Crystal, Space group, System, Theory, Remark, Result, experiment
Ti₂AlN, P6₃/mmc, -, "r2SCAN, harmonic", -, "highest frequency in the r²SCAN phonon dispersion 623 1/cm; ω_min at cell-doubling q-points (r2SCAN, negative if imaginary) 67 1/cm; r2SCAN ratio of the top to the bottom of the first phonon gap (1 if gapless) 1.35; C_V per unit volume at 298 K (r²SCAN, harmonic) 2.491 MJ/(m³·K)", -
HfTi₂O, Cmmm, -, PBEsol, -, "square-wire resistivity ρ (w = 8 nm, T = 300 K) 26.9 μΩ cm", -
SrHg₂In₂, I4/mmm, -, r2SCAN, -, ΔE_f -0.42 eV atom⁻¹, -
YZrPd₆, P4/mmm, -, r2SCAN, -, magnetic moment per atom 0.00 μ_B/atom, -
Ta₃GeC, Cmcm, -, r2SCAN, -, elastic shear modulus 120 GPa; Young's modulus E 310 GPa, -
Cu₂Ta₂O₇, P1̄, -, Boltzmann equation in r2SCAN+U, without scattering by spins, "κ_lat anisotropy ratio (max/min) at 300 K from BTE calculations using r2SCAN with a Hubbard U correction 2.05; lattice thermal conductivity along the least conductive direction at 300 K (BTE, r2SCAN+U) 1.46 W/m·K; directionally averaged κ_L at 300 K (BTE, r2SCAN+U) 2.11 W/m·K; average κ_lat (r2SCAN+U, 300 K, grain size 50 nm) 1.6 W/m·K", -
TbS₂, P4/nmm, -, r2SCAN+rVV10, 4f moments left out, magnetic moment per atom 0.00 μ_B/atom, -
BaAu₂Sb₂, P2₁/m, -, r2SCAN, -, volume per atom 26.8 A^3/atom, -
LiSi₂N₃, Cmc2₁, -, "the Bethe-Salpeter equation (on r2SCAN's bands, from G0W0's gap)", -, "computed optical gap (first bright exciton, based on the G₀W₀ band gap) 7.15 eV", -
BaSrDy₄O₈, Pmc2₁, -, PBE0, -, ΔE_f -3.45 eV atom⁻¹, -
γ-MgH₂, Pbcn, -, HSE06, -, computed energy gap 4.73 eV, -
zinc blende ZnS, -, temperature: 300, PBEsol, -, "c-axis lattice thermal conductivity at 300 K (BTE, PBEsol) 40.90 W/m·K", thermal conductivity 27 W/(m K) (m-ZnS grade)
SmYCo₄, F4̄3m, -, "phonons alone in PBEsol, with the spins held in order, at 300 K", -, phonon-limited electron MFP at 300 K 3.7 nm; resistivity due to electron-phonon scattering at 300 K 49.69 μΩ cm, -
LaCo₆Si₄, P6̄m2, -, r2SCAN, -, theoretical density 7.23 g cm⁻³; energy above the convex hull of competing phases 44 meV atom⁻¹; energy of cohesion 5.07 eV atom⁻¹; D(E_F) 0.39 per eV per atom, -
Zr₆NiSb₂, P6̄2m, -, "the bands' velocities (r2SCAN, with PBEsol's spin-orbit correction)", -, "ω_p (r2SCAN + SOC correction, if any) 3.08 eV", -
La₂ZnO₄, Pnma, -, "AMSET without the carriers' screening of phonons (r2SCAN's bands fitted to HSE06's, with spin-orbit coupling)", -, fraction of electron scattering due to polar phonons in the pure crystal at 900 K 99 %; AMSET peak σS² along the most favourable axis divided by σS² along the least favourable axis at equal n-type doping and 900 K 1.1; maximum n-type power factor along the best axis at 900 K (AMSET) 1.5 μW/(cm K²); electrical conductivity at an electron concentration of 10¹⁹ cm⁻³ and 900 K (AMSET) 6 S/cm; AMSET carrier mobility at an n-type doping level of 10¹⁹ cm⁻³ and T = 900 K 4 cm²/Vs, -
Sr₃Ag₄Ga₄ (101) surface, Immm, -, r2SCAN, -, workfunction 2.83 eV, -
Ho₃FeO₆, R3̄, -, r2SCAN, -, elastic shear modulus 66 GPa; Young's modulus E 174 GPa, -
SrBiVO5, P-1, -, r2SCAN, -, volume per atom 15.9 A^3/atom, -
Ta₂Nb₃Mo₂, I4mm, -, r2SCAN, -, elastic shear modulus 45 GPa; Young's modulus E 127 GPa, -
Sr₂Al₃Ge, P6̄m2, -, r2SCAN, -, volume per atom 26.9 A^3/atom, -
Y₃Ru₂Hg, P4/mmm, -, r2SCAN+rVV10, -, computed energy gap 0.00 eV, -
SmAg2Ge2, I4/mmm, -, r2SCAN, -, "plasma energy ħω_p (r2SCAN) 4.33 eV; r2SCAN resistivity of a square wire of width 8 nm at 300 K 37.3 μΩ cm; electrical resistivity due to phonon scattering at 77 K, calculated with Ziman's formula and the r2SCAN functional 3.18 μΩ cm; Drude relaxation time at 300 K (r2SCAN) 15.9 fs; temperature coefficient of the phonon-limited resistivity at 300 K in r2SCAN 0.349 % per K; resistivity anisotropy ρ_max/ρ_min 1.33", -
CaEuTbNbO6, P-1, -, Boltzmann equation in r2SCAN, without scattering by spins, "r2SCAN Boltzmann-transport lattice thermal conductivity anisotropy (highest/lowest direction) at 300 K 1.13; worst-direction phonon thermal conductivity k_ph at 300 K (Boltzmann transport, r2SCAN) 2.08 W/m·K; BTE-calculated mean phonon thermal conductivity κ_ph at 300 K using the r²SCAN functional 2.19 W/m·K", -